DFT results

CSe [Pnma, orthorhombic], at 0.5 GPa by GW (G0W0@HSE06) => onset of the high-absorption region (α ≥ 10/μm) 5.771 eV, imaginary refractive index (589 nm) 0.000
KNiO$_6$I [P312, trigonal] by DFT-PBEsol => onset of the high-absorption region (α ≥ 10/μm) 1.529 eV, n at 589 nm 2.544, imaginary refractive index (193 nm) 0.164
cadmium tin oxide CdSnO$_3$ [R$\bar{3}$c, rhombohedral], -2% biaxial strain in the (0001) plane by DFT-PBEsol => onset of the high-absorption region (α ≥ 10/μm) 2.994 eV, reflectance at 589 nm 17.29 %, n at 589 nm 2.400, imaginary refractive index (589 nm) 0.217, n at 193 nm 2.071, imaginary refractive index (193 nm) 0.979
magnesium gallium tin oxide MgGa$_2$SnO$_6$ [P$\bar{3}$m1, trigonal] by evGW0@r2SCAN => onset of the high-absorption region (α ≥ 10/μm) 5.761 eV, reflectance at 589 nm 8.215 %, n at 589 nm 1.804, imaginary refractive index (589 nm) 0.000, n at 193 nm 1.957, imaginary refractive index (193 nm) 0.193
NaAgC$_2$N$_2$ [R$\bar{3}$m, rhombohedral] by DFT-HSE06 => onset of the high-absorption region (α ≥ 10/μm) 3.797 eV, reflectance at 589 nm 8.497 %, n at 589 nm 1.823, imaginary refractive index (589 nm) 0.000, n at 193 nm 1.944, imaginary refractive index (193 nm) 0.503
copper scandium sulfide CuScS$_2$ [P$\bar{4}$m2, tetragonal] by DFT-HSE06 => onset of the high-absorption region (α ≥ 10/μm) 3.269 eV, reflectance at 589 nm 20.46 %, n at 589 nm 2.652, imaginary refractive index (589 nm) 0.000, n at 193 nm 2.162, imaginary refractive index (193 nm) 1.190
ordered Al$_2$SSe$_{1.5}$Te$_{0.5}$ [Pm, monoclinic] by rev-vdW-DF2 => onset of the high-absorption region (α ≥ 10/μm) 2.559 eV, reflectance at 589 nm 28.86 %, n at 589 nm 3.296, imaginary refractive index (589 nm) 0.282, n at 193 nm 2.082, imaginary refractive index (193 nm) 2.456
Ca2AlTaO6 [Fm-3m], on the lattice of Sr2AlTaO6 by DFT-PBEsol => onset of the high-absorption region (α ≥ 10/μm) 4.363 eV, reflectance at 589 nm 15.08 %, n at 589 nm 2.269, imaginary refractive index (589 nm) 0.000, n at 193 nm 2.212, imaginary refractive index (193 nm) 1.162
B$_4$BiAsSb$_2$ [Amm2, orthorhombic], +1.6% biaxial strain in the (001) plane by DFT-r2SCAN => onset of the high-absorption region (α ≥ 10/μm) 2.521 eV, reflectance at 589 nm 35.65 %, n at 589 nm 3.961, imaginary refractive index (589 nm) 0.102, n at 193 nm 1.689, imaginary refractive index (193 nm) 3.210
francium nickel fluoride Fr$_2$NiF$_6$ [Fm$\bar{3}$m, cubic] by DFT-r2SCAN => onset of the high-absorption region (α ≥ 10/μm) 3.110 eV, reflectance at 589 nm 7.962 %, n at 589 nm 1.786, imaginary refractive index (589 nm) 0.000, n at 193 nm 1.137, imaginary refractive index (193 nm) 0.008
InAl$_5$SbAs$_5$ [P3m1, trigonal], at 4 GPa by PBE0 => onset of the high-absorption region (α ≥ 10/μm) 3.811 eV, reflectance at 589 nm 24.89 %, n at 589 nm 2.991, imaginary refractive index (589 nm) 0.001, n at 193 nm 2.212, imaginary refractive index (193 nm) 2.993
LaAlHfO5 [C2/c] by LAK => onset of the high-absorption region (α ≥ 10/μm) 5.423 eV, reflectance at 589 nm 10.77 %, n at 589 nm 1.977, imaginary refractive index (589 nm) 0.000, n at 193 nm 2.545, imaginary refractive index (193 nm) 0.655
hafnium oxide HfO$_3$ [Cmcm, orthorhombic], +1% biaxial strain in the (010) plane, other dimensions held by rev-vdW-DF2 => onset of the high-absorption region (α ≥ 10/μm) 5.608 eV, reflectance at 589 nm 12.81 %, n at 589 nm 2.115, imaginary refractive index (589 nm) 0.000, n at 193 nm 2.916, imaginary refractive index (193 nm) 0.562
NaCaP [F-43m] by MS2 => onset of the high-absorption region (α ≥ 10/μm) 2.526 eV, reflectance at 589 nm 23.12 %, n at 589 nm 2.852, imaginary refractive index (589 nm) 0.004, n at 193 nm 1.146, imaginary refractive index (193 nm) 1.660
CBr4 [I-42m] by evGW@r2SCAN => onset of the high-absorption region (α ≥ 10/μm) 7.436 eV, reflectance at 589 nm 6.677 %, n at 589 nm 1.697, imaginary refractive index (589 nm) 0.000, n at 193 nm 1.913, imaginary refractive index (193 nm) 0.000; vs observed: CBr4 (monoclinic, C2/c): refractive index = 1.71 (at 589 nm, least principal value)
RuO4 [C2/c], +1.5% uniaxial strain along [100], other dimensions held by rev-vdW-DF2 => onset of the high-absorption region (α ≥ 10/μm) 2.563 eV, reflectance at 589 nm 25.71 %, n at 589 nm 3.058, imaginary refractive index (589 nm) 0.000, n at 193 nm 1.772, imaginary refractive index (193 nm) 0.760